First-principles data

## magnesite (MgCO3) [R-3c], biaxially strained by +3% in the (0001) plane
DFT (PBE) results
calculated lowest direct band-gap energy E_dir: 5.596 eV

## ordered In0.25Ga0.25Al0.5Sb [P-4m2], -1% [110] uniaxial strain
PBE+D3(BJ) results
calculated lowest direct band-gap energy E_dir: 0.286 eV

## MgGeSn4O6 [P4mm]
DFT-LDA results
calculated lowest direct band-gap energy E_dir: 1.075 eV

## ordered Ge0.1Si0.9 [Cm]
HSE06@PBE results
calculated lowest direct band-gap energy E_dir: 1.524 eV

## SnSb2Te4, sheet, -1.2% biaxial strain in its plane
HSE06 hybrid DFT results
calculated lowest direct band-gap energy E_dir: 1.018 eV

## NaLaZr2O6 [Imm2], +3.6% shear, axes [010] and [001]
revPBE results
calculated lowest direct band-gap energy E_dir: 3.719 eV

## marcasite-type FeSe2 [Pnnm], +2.4% uniaxial strain along [010], other dimensions held
DFT (PBEsol) results
remark: doubtful
calculated lowest direct band-gap energy E_dir: 0.827 eV

## BaMnPBi [I4/mmm]
PBE+U results
calculated lowest direct band-gap energy E_dir: 0.284 eV